DFT results

rock-salt hafnium(III) nitride (space group Fm-3m, #225), (110) facet, 8.0 Å film
functional: DFT-PBEsol
work function: 3.66 eV
measured: HfN (Fm-3m): work function = 3.7 eV

CdHgTe2 (space group R3m, #160), (11-20) facet, 6.9 Å film
functional: PBE+D3(BJ)
IP: 4.93 eV

Ti4CN3 (space group R-3m, #166), (11-20) facet, 6.0 Å film
functional: PET-OMAD-S (machine-learned potential)
γ_surf: 3.28 J/m^2

Sn2GeSi (space group R-3m, #166)
functional: DFT-PBEsol
formation energy: 0.13 eV per atom

ZrSeTe (space group P3m1), sheet, 2 layers
functional: PBE+D3(BJ)
N(E) within ~0.2 eV of E_F: 0.253 states/eV per atom

CsVF4 (space group P-62m, #189)
functional: DFT-PBEsol
formation energy: -2.90 eV per atom

MgZn3O4 (space group R3m, #160), (11-20) facet, 6.4 Å film
functional: DFT-PBEsol
E_vac − E_CBM: 4.08 eV

Lu2Co5RuB4 (space group Cmmm)
functional: DFT-PBEsol
N(E) within ~0.4 eV of E_F: 0.590 states/eV per atom
formation energy referenced to the P6/mmm phases of LuCo3B2 and LuRu3B2: 17.64 meV per atom

ZnAlGaSe4 (space group I-4)
functional: DFT-PBEsol
theoretical bandgap energy: 1.88 eV

BeCdZnSe3 (space group P3m1), (11-20) surface, 7.9 Å film
functional: HSE06@PBE
IP: 6.39 eV

W2Se3S (space group Cm, #8), ultrathin sheet, 1 layer
functional: HSE06@PBE
theoretical bandgap energy: 2.13 eV

GeSi2O6 (space group C222, #21)
functional: rigid-ion Morse (force field)
average volume per atom: 14.9 Å³/atom

HfTiW2O8 (space group P1, #1)
functional: DFT-PBE
remark: doubtful: it includes the strain energy of another functional's geometry
formation energy referenced to the Pc phases of HfWO4 and TiWO4: 3.021 meV per atom

SnGe (space group Imm2, #44), (010) facet, 6.6 Å film, hydrogen-capped
functional: DFT-PBE
z_max − z_min of the non-H nuclei in the slab: 4.399 Å
minimum pair distance r_min (H atoms omitted): 2.471 Å

NiRu2Al3 (space group P-3m1, #164)
functional: MACE-MPA-0 (machine-learned potential)
formation energy referenced to the Pm-3m phases of RuAl and NiAl: -29.03 meV per atom

tolbachite (copper dichloride), ultrathin sheet, 1 layer
functional: PBE+D3(BJ)
remark: doubtful: the reference from which the result counts may be unsound
cleavage energy E_cl: 0.13 J/m^2